HSE06 on r²SCAN geometries gives an In atom (bonded to 4 O; 3.99 Å from the defect) at interstitial H (charge +1; as a hydroxyl; nearest metals Ga at 2.5 Å, In at 2.7 Å, Zn at 2.8 Å, Ga at 3.1 Å and In at 3.1 Å) in amorphous In-Ga-Zn oxide (In:Ga:Zn = 3:2:1) (remark: such values missed their lab check, which had only other elements; a learned potential made the glass; includes a lasting rearrangement of the glass) a C_Q (e²qQ/h) of ¹¹⁵In of -148 MHz.
LAK on r²SCAN geometries gives an In atom (bonded to 6 O; 3.84 Å from the defect) at an O vacancy with one H 2.5 Å away (charge +1; as H on metal; the missing O was bonded to 3 Ga; the metals nearest to the vacant site are Ga at 1.8 Å, Ga at 2.2 Å, Ga at 2.3 Å, Zn at 2.8 Å and Ga at 3.1 Å) in amorphous In-Ga-Zn oxide (In:Ga:Zn = 1:4:1) (remark: such values missed their lab check, which had only other elements; a learned potential made the glass) a C_Q (e²qQ/h) of ¹¹⁵In of -125 MHz.
DFT (r2SCAN) gives an In atom (bonded to 6 O at 2.15 to 2.37 Å) in non-crystalline In–Ga–Zn oxide with [In]:[Ga]:[Zn] = 2:1:3 (undefected host, quenched structure no. 5) (remark: such values missed their lab check, which had only other elements; a learned potential made the glass) a C_Q (e²qQ/h) of ¹¹⁵In of 77 MHz and a ηQ of 0.44.
DFT (r2SCAN) gives an In atom (bonded to 6 O at 2.11 to 2.55 Å) in amorphous ternary oxide containing indium and zinc in a mole ratio of 2 to 1 (undefected host, quenched structure no. 3) (remark: such values missed their lab check, which had only other elements; a learned potential made the glass) a C_Q (e²qQ/h) of ¹¹⁵In of -212 MHz and a ηQ of 0.16.
HSE06 on r²SCAN geometries predicts that an In atom (bonded to 6 O at 2.16 to 2.51 Å) in amorphous ternary oxide containing indium and zinc in a mole ratio of 1 to 2 (undefected host, quenched structure no. 3) (remark: such values missed their lab check, which had only other elements; a learned potential made the glass) has a C_Q (e²qQ/h) of ¹¹⁵In of 176 MHz.
DFT (r2SCAN) predicts that an In atom (neighbours O at 2.18, 2.19, 2.22, 2.23 and 2.37 Å; H at 1.76 Å; nearest metal Ga at 3.11 Å; 1.76 Å from the defect) at interstitial H (charge -1; as H on metal; nearest metals In at 1.8 Å, Ga at 2.9 Å, Ga at 3.0 Å, Ga at 3.2 Å and Ga at 3.3 Å) in amorphous In-Ga oxide (In:Ga = 1:1) (remark: such values missed their lab check, which had only other elements; a learned potential made the glass; usually not the lowest form at this charge) has a C_Q (e²qQ/h) of ¹¹⁵In of -331 MHz and a ηQ of 0.47.
LAK on r²SCAN geometries predicts that an In atom (bonded to 5 O; to 6 O without the defect; 2.73 Å from the defect) at interstitial H (charge +1; as a hydroxyl; nearest metals In at 2.6 Å, In at 2.7 Å, In at 2.8 Å, In at 2.9 Å and In at 3.0 Å) in amorphous ternary oxide containing indium and zinc in a mole ratio of 5 to 1 (remark: such values missed their lab check, which had only other elements; a learned potential made the glass) has a C_Q (e²qQ/h) of ¹¹⁵In of -165 MHz.
HSE06 on r²SCAN geometries gives an In atom (bonded to 5 O at 2.05 to 2.28 Å) in amorphous In-Ga-Zn oxide (In:Ga:Zn = 10:1:1) (defect-free, quenched sample 5) (remark: such values missed their lab check, which had only other elements; a learned potential made the glass) a C_Q (e²qQ/h) of ¹¹⁵In of 167 MHz.